Computed values

Boltzmann equation in PET-MAD, on a structure that the potential relaxed and DFT didn't, with Mg's mass set to 65.4 gives Mg2O5Te (C2/c, No. 15) (temperature: 300, mass of: Mg, mass: 65.4) a mean lattice thermal conductivity at 300 K by the Boltzmann equation in a learned potential, with one element's mass changed of 8.04 W/(m K), a lattice thermal conductivity in its best direction at 300 K by the Boltzmann equation in a learned potential, with one element's mass changed of 9.39 W/(m K), a lattice thermal conductivity in its worst direction at 300 K by the Boltzmann equation in a learned potential, with one element's mass changed of 7.34 W/(m K), a ratio of the best direction's lattice thermal conductivity to the worst's at 300 K by the Boltzmann equation in a learned potential, with one element's mass changed of 1.28, a mean lattice thermal conductivity with one isotope of each element at 300 K by the Boltzmann equation in a learned potential, with one element's mass changed of 8.16 W/(m K) and a mean width of the phonons, as a share of their frequency, at 300 K by the Boltzmann equation in a learned potential, with one element's mass changed of 1.64 %.

Boltzmann equation in PET-MAD, on a structure that the potential relaxed and DFT didn't, with Sr's mass set to 40.1 predicts that Ga2Ge4O14Sr3 (P321, No. 150) (temperature: 300, mass of: Sr, mass: 40.1) has a mean lattice thermal conductivity at 300 K by the Boltzmann equation in a learned potential, with one element's mass changed of 2.85 W/(m K), a lattice thermal conductivity in its best direction at 300 K by the Boltzmann equation in a learned potential, with one element's mass changed of 3.41 W/(m K), a lattice thermal conductivity in its worst direction at 300 K by the Boltzmann equation in a learned potential, with one element's mass changed of 2.58 W/(m K), a ratio of the best direction's lattice thermal conductivity to the worst's at 300 K by the Boltzmann equation in a learned potential, with one element's mass changed of 1.32, a mean lattice thermal conductivity with one isotope of each element at 300 K by the Boltzmann equation in a learned potential, with one element's mass changed of 2.89 W/(m K) and a mean width of the phonons, as a share of their frequency, at 300 K by the Boltzmann equation in a learned potential, with one element's mass changed of 2.17 %.

Boltzmann equation in PET-OMat, on a structure that the potential relaxed and DFT didn't, with W's mass set to 127.6 predicts that FeCrWO6 (P42nm) (temperature: 300, mass of: W, mass: 127.6) has a mean lattice thermal conductivity at 300 K by the Boltzmann equation in a learned potential, with one element's mass changed of 14.33 W/(m K), a lattice thermal conductivity in its best direction at 300 K by the Boltzmann equation in a learned potential, with one element's mass changed of 15.21 W/(m K), a lattice thermal conductivity in its worst direction at 300 K by the Boltzmann equation in a learned potential, with one element's mass changed of 13.89 W/(m K), a ratio of the best direction's lattice thermal conductivity to the worst's at 300 K by the Boltzmann equation in a learned potential, with one element's mass changed of 1.10, a mean lattice thermal conductivity with one isotope of each element at 300 K by the Boltzmann equation in a learned potential, with one element's mass changed of 14.39 W/(m K) and a mean width of the phonons, as a share of their frequency, at 300 K by the Boltzmann equation in a learned potential, with one element's mass changed of 1.35 %.

Boltzmann equation in PET-OMat, on a structure that the potential relaxed and DFT didn't, with Y's mass set to 138.9 gives YFeTeO6 (P-31c) (temperature: 300, mass of: Y, mass: 138.9) a mean lattice thermal conductivity at 300 K by the Boltzmann equation in a learned potential, with one element's mass changed of 7.62 W/(m K), a lattice thermal conductivity in its best direction at 300 K by the Boltzmann equation in a learned potential, with one element's mass changed of 7.81 W/(m K), a lattice thermal conductivity in its worst direction at 300 K by the Boltzmann equation in a learned potential, with one element's mass changed of 7.24 W/(m K), a ratio of the best direction's lattice thermal conductivity to the worst's at 300 K by the Boltzmann equation in a learned potential, with one element's mass changed of 1.08, a mean lattice thermal conductivity with one isotope of each element at 300 K by the Boltzmann equation in a learned potential, with one element's mass changed of 7.66 W/(m K) and a mean width of the phonons, as a share of their frequency, at 300 K by the Boltzmann equation in a learned potential, with one element's mass changed of 1.29 %.

Boltzmann equation in PET-OMat, on a structure that the potential relaxed and DFT didn't, with Bi's mass set to 74.9 gives AcBi (Fm-3m, No. 225) (temperature: 300, mass of: Bi, mass: 74.9) (remark: without scattering by electrons; metallic, and in good metals electrons carry most of the heat; the lattice part leaves out scattering by electrons, so may be too high) a mean lattice thermal conductivity at 300 K by the Boltzmann equation in a learned potential, with one element's mass changed of 9.51 W/(m K), a lattice thermal conductivity in its best direction at 300 K by the Boltzmann equation in a learned potential, with one element's mass changed of 9.51 W/(m K), a lattice thermal conductivity in its worst direction at 300 K by the Boltzmann equation in a learned potential, with one element's mass changed of 9.51 W/(m K), a mean lattice thermal conductivity with one isotope of each element at 300 K by the Boltzmann equation in a learned potential, with one element's mass changed of 9.51 W/(m K), a lattice thermal conductivity along a at 300 K by the Boltzmann equation in a learned potential, with one element's mass changed of 9.51 W/(m K) and a lattice thermal conductivity along b at 300 K by the Boltzmann equation in a learned potential, with one element's mass changed of 9.51 W/(m K).

Boltzmann equation in PET-MAD, on a structure that the potential relaxed and DFT didn't, with Y's mass set to 139 predicts that O12WY6 (R-3, No. 148) (temperature: 300, mass of: Y, mass: 139.0) has a mean lattice thermal conductivity at 300 K by the Boltzmann equation in a learned potential, with one element's mass changed of 3.89 W/(m K), a lattice thermal conductivity in its best direction at 300 K by the Boltzmann equation in a learned potential, with one element's mass changed of 5.46 W/(m K), a lattice thermal conductivity in its worst direction at 300 K by the Boltzmann equation in a learned potential, with one element's mass changed of 3.10 W/(m K), a ratio of the best direction's lattice thermal conductivity to the worst's at 300 K by the Boltzmann equation in a learned potential, with one element's mass changed of 1.76, a mean lattice thermal conductivity with one isotope of each element at 300 K by the Boltzmann equation in a learned potential, with one element's mass changed of 3.89 W/(m K) and a mean width of the phonons, as a share of their frequency, at 300 K by the Boltzmann equation in a learned potential, with one element's mass changed of 2.60 %.

Boltzmann equation in PET-MAD, on a structure that the potential relaxed and DFT didn't, with Ti's mass set to 118.7 predicts that Ca2Ti3O8 (C2/m) (temperature: 300, mass of: Ti, mass: 118.7) has a mean lattice thermal conductivity at 300 K by the Boltzmann equation in a learned potential, with one element's mass changed of 3.11 W/(m K), a lattice thermal conductivity in its best direction at 300 K by the Boltzmann equation in a learned potential, with one element's mass changed of 3.64 W/(m K), a lattice thermal conductivity in its worst direction at 300 K by the Boltzmann equation in a learned potential, with one element's mass changed of 2.23 W/(m K), a ratio of the best direction's lattice thermal conductivity to the worst's at 300 K by the Boltzmann equation in a learned potential, with one element's mass changed of 1.63, a mean lattice thermal conductivity with one isotope of each element at 300 K by the Boltzmann equation in a learned potential, with one element's mass changed of 3.12 W/(m K) and a mean width of the phonons, as a share of their frequency, at 300 K by the Boltzmann equation in a learned potential, with one element's mass changed of 5.34 %.

Boltzmann equation in PET-MAD, on a structure that the potential relaxed and DFT didn't, with Ca's mass set to 87.6 gives CaSe4SnZn (Ama2, No. 40) (temperature: 300, mass of: Ca, mass: 87.6) a mean lattice thermal conductivity at 300 K by the Boltzmann equation in a learned potential, with one element's mass changed of 0.81 W/(m K), a lattice thermal conductivity in its best direction at 300 K by the Boltzmann equation in a learned potential, with one element's mass changed of 1.04 W/(m K), a lattice thermal conductivity in its worst direction at 300 K by the Boltzmann equation in a learned potential, with one element's mass changed of 0.64 W/(m K), a ratio of the best direction's lattice thermal conductivity to the worst's at 300 K by the Boltzmann equation in a learned potential, with one element's mass changed of 1.63, a mean lattice thermal conductivity with one isotope of each element at 300 K by the Boltzmann equation in a learned potential, with one element's mass changed of 0.82 W/(m K) and a mean width of the phonons, as a share of their frequency, at 300 K by the Boltzmann equation in a learned potential, with one element's mass changed of 3.38 %.

Boltzmann equation in PET-MAD, on a structure that the potential relaxed and DFT didn't, with Te's mass set to 38 gives MgSc2Te4 (Fd-3m, No. 227) (temperature: 300, mass of: Te, mass: 38.0) a mean lattice thermal conductivity at 300 K by the Boltzmann equation in a learned potential, with one element's mass changed of 6.06 W/(m K), a lattice thermal conductivity in its best direction at 300 K by the Boltzmann equation in a learned potential, with one element's mass changed of 6.06 W/(m K), a lattice thermal conductivity in its worst direction at 300 K by the Boltzmann equation in a learned potential, with one element's mass changed of 6.06 W/(m K), a ratio of the best direction's lattice thermal conductivity to the worst's at 300 K by the Boltzmann equation in a learned potential, with one element's mass changed of 1.00, a mean lattice thermal conductivity with one isotope of each element at 300 K by the Boltzmann equation in a learned potential, with one element's mass changed of 6.10 W/(m K) and a mean width of the phonons, as a share of their frequency, at 300 K by the Boltzmann equation in a learned potential, with one element's mass changed of 1.24 %.

Boltzmann equation in PET-OMat, on a structure that the potential relaxed and DFT didn't, with Mg's mass set to 63.5 gives Ge5K2Mg3O14 (P-1, No. 2) (temperature: 300, mass of: Mg, mass: 63.5) a mean lattice thermal conductivity at 300 K by the Boltzmann equation in a learned potential, with one element's mass changed of 1.08 W/(m K), a lattice thermal conductivity in its best direction at 300 K by the Boltzmann equation in a learned potential, with one element's mass changed of 1.30 W/(m K), a lattice thermal conductivity in its worst direction at 300 K by the Boltzmann equation in a learned potential, with one element's mass changed of 0.81 W/(m K), a ratio of the best direction's lattice thermal conductivity to the worst's at 300 K by the Boltzmann equation in a learned potential, with one element's mass changed of 1.61, a mean lattice thermal conductivity with one isotope of each element at 300 K by the Boltzmann equation in a learned potential, with one element's mass changed of 1.08 W/(m K) and a mean width of the phonons, as a share of their frequency, at 300 K by the Boltzmann equation in a learned potential, with one element's mass changed of 7.14 %.

Boltzmann equation in PET-MAD, on a structure that the potential relaxed and DFT didn't, with Cd's mass set to 200.6 gives Cd2BeTe3 (Cmc21) (temperature: 300, mass of: Cd, mass: 200.6) a mean lattice thermal conductivity at 300 K by the Boltzmann equation in a learned potential, with one element's mass changed of 3.17 W/(m K), a lattice thermal conductivity in its best direction at 300 K by the Boltzmann equation in a learned potential, with one element's mass changed of 3.53 W/(m K), a lattice thermal conductivity in its worst direction at 300 K by the Boltzmann equation in a learned potential, with one element's mass changed of 2.66 W/(m K), a ratio of the best direction's lattice thermal conductivity to the worst's at 300 K by the Boltzmann equation in a learned potential, with one element's mass changed of 1.33, a mean lattice thermal conductivity with one isotope of each element at 300 K by the Boltzmann equation in a learned potential, with one element's mass changed of 3.23 W/(m K) and a mean width of the phonons, as a share of their frequency, at 300 K by the Boltzmann equation in a learned potential, with one element's mass changed of 1.22 %.

Boltzmann equation in PET-OMat, on a structure that the potential relaxed and DFT didn't, with Ti's mass set to 12 gives O4TiV2 (C2/m, No. 12) (temperature: 300, mass of: Ti, mass: 12.0) (remark: without scattering by spins) a mean lattice thermal conductivity at 300 K by the Boltzmann equation in a learned potential, with one element's mass changed of 10.03 W/(m K), a lattice thermal conductivity in its best direction at 300 K by the Boltzmann equation in a learned potential, with one element's mass changed of 12.23 W/(m K), a lattice thermal conductivity in its worst direction at 300 K by the Boltzmann equation in a learned potential, with one element's mass changed of 7.19 W/(m K), a ratio of the best direction's lattice thermal conductivity to the worst's at 300 K by the Boltzmann equation in a learned potential, with one element's mass changed of 1.70, a mean lattice thermal conductivity with one isotope of each element at 300 K by the Boltzmann equation in a learned potential, with one element's mass changed of 10.04 W/(m K) and a lattice thermal conductivity along a at 300 K by the Boltzmann equation in a learned potential, with one element's mass changed of 7.75 W/(m K).

Boltzmann equation in PET-MAD, on a structure that the potential relaxed and DFT didn't, with Ca's mass set to 87.6 gives two-layer pseudowollastonite (CaSiO3) (C2/c) (temperature: 300, mass of: Ca, mass: 87.6) a mean lattice thermal conductivity at 300 K by the Boltzmann equation in a learned potential, with one element's mass changed of 1.19 W/(m K), a lattice thermal conductivity in its best direction at 300 K by the Boltzmann equation in a learned potential, with one element's mass changed of 1.30 W/(m K), a lattice thermal conductivity in its worst direction at 300 K by the Boltzmann equation in a learned potential, with one element's mass changed of 1.08 W/(m K), a ratio of the best direction's lattice thermal conductivity to the worst's at 300 K by the Boltzmann equation in a learned potential, with one element's mass changed of 1.20, a mean lattice thermal conductivity with one isotope of each element at 300 K by the Boltzmann equation in a learned potential, with one element's mass changed of 1.19 W/(m K) and a mean width of the phonons, as a share of their frequency, at 300 K by the Boltzmann equation in a learned potential, with one element's mass changed of 6.75 %.

Boltzmann equation in PET-OMat, on a structure that the potential relaxed and DFT didn't, with Li's mass set to 63.5 gives LiMnO4V (Cmcm, No. 63) (temperature: 300, grain: 50, mass of: Li, mass: 63.5) a mean lattice thermal conductivity at 300 K by the Boltzmann equation in a learned potential, with one element's mass changed of 2.74 W/(m K), a lattice thermal conductivity in its best direction at 300 K by the Boltzmann equation in a learned potential, with one element's mass changed of 3.23 W/(m K), a lattice thermal conductivity in its worst direction at 300 K by the Boltzmann equation in a learned potential, with one element's mass changed of 2.05 W/(m K), a ratio of the best direction's lattice thermal conductivity to the worst's at 300 K by the Boltzmann equation in a learned potential, with one element's mass changed of 1.58, a mean lattice thermal conductivity with one isotope of each element at 300 K by the Boltzmann equation in a learned potential, with one element's mass changed of 2.78 W/(m K) and a mean width of the phonons, as a share of their frequency, at 300 K by the Boltzmann equation in a learned potential, with one element's mass changed of 5.20 %.

Boltzmann equation in PET-MAD, on a structure that the potential relaxed and DFT didn't, with Cd's mass set to 200.6 gives stannite CdCu2SiTe4 (temperature: 300, mass of: Cd, mass: 200.6) a mean lattice thermal conductivity at 300 K by the Boltzmann equation in a learned potential, with one element's mass changed of 4.00 W/(m K), a lattice thermal conductivity in its best direction at 300 K by the Boltzmann equation in a learned potential, with one element's mass changed of 4.11 W/(m K), a lattice thermal conductivity in its worst direction at 300 K by the Boltzmann equation in a learned potential, with one element's mass changed of 3.76 W/(m K), a ratio of the best direction's lattice thermal conductivity to the worst's at 300 K by the Boltzmann equation in a learned potential, with one element's mass changed of 1.09, a mean lattice thermal conductivity with one isotope of each element at 300 K by the Boltzmann equation in a learned potential, with one element's mass changed of 4.07 W/(m K) and a mean width of the phonons, as a share of their frequency, at 300 K by the Boltzmann equation in a learned potential, with one element's mass changed of 1.47 %.

Boltzmann equation in PET-MAD, on a structure that the potential relaxed and DFT didn't, with Y's mass set to 23 gives Na5YO4 (Pbca) (temperature: 300, mass of: Y, mass: 23.0) a mean lattice thermal conductivity at 300 K by the Boltzmann equation in a learned potential, with one element's mass changed of 2.86 W/(m K), a lattice thermal conductivity in its best direction at 300 K by the Boltzmann equation in a learned potential, with one element's mass changed of 2.91 W/(m K), a lattice thermal conductivity in its worst direction at 300 K by the Boltzmann equation in a learned potential, with one element's mass changed of 2.83 W/(m K), a ratio of the best direction's lattice thermal conductivity to the worst's at 300 K by the Boltzmann equation in a learned potential, with one element's mass changed of 1.03, a mean lattice thermal conductivity with one isotope of each element at 300 K by the Boltzmann equation in a learned potential, with one element's mass changed of 2.86 W/(m K) and a mean width of the phonons, as a share of their frequency, at 300 K by the Boltzmann equation in a learned potential, with one element's mass changed of 3.15 %.

Boltzmann equation in PET-MAD, on a structure that the potential relaxed and DFT didn't, with Ga's mass set to 27 predicts that GaInO3 (P6_3/mmc, No. 194) (temperature: 300, mass of: Ga, mass: 27.0) has a mean lattice thermal conductivity at 300 K by the Boltzmann equation in a learned potential, with one element's mass changed of 22.21 W/(m K), a lattice thermal conductivity in its best direction at 300 K by the Boltzmann equation in a learned potential, with one element's mass changed of 23.61 W/(m K), a lattice thermal conductivity in its worst direction at 300 K by the Boltzmann equation in a learned potential, with one element's mass changed of 19.41 W/(m K), a ratio of the best direction's lattice thermal conductivity to the worst's at 300 K by the Boltzmann equation in a learned potential, with one element's mass changed of 1.22, a mean lattice thermal conductivity with one isotope of each element at 300 K by the Boltzmann equation in a learned potential, with one element's mass changed of 22.31 W/(m K) and a mean width of the phonons, as a share of their frequency, at 300 K by the Boltzmann equation in a learned potential, with one element's mass changed of 1.30 %.

Boltzmann equation in PET-OMat, on a structure that the potential relaxed and DFT didn't, with Ge's mass set to 54.9 gives Ca2Ge3O8 (C2/m, No. 12) (temperature: 300, mass of: Ge, mass: 54.9) a mean lattice thermal conductivity at 300 K by the Boltzmann equation in a learned potential, with one element's mass changed of 5.19 W/(m K), a lattice thermal conductivity in its best direction at 300 K by the Boltzmann equation in a learned potential, with one element's mass changed of 6.63 W/(m K), a lattice thermal conductivity in its worst direction at 300 K by the Boltzmann equation in a learned potential, with one element's mass changed of 4.30 W/(m K), a ratio of the best direction's lattice thermal conductivity to the worst's at 300 K by the Boltzmann equation in a learned potential, with one element's mass changed of 1.54, a mean lattice thermal conductivity with one isotope of each element at 300 K by the Boltzmann equation in a learned potential, with one element's mass changed of 5.23 W/(m K) and a mean width of the phonons, as a share of their frequency, at 300 K by the Boltzmann equation in a learned potential, with one element's mass changed of 3.20 %.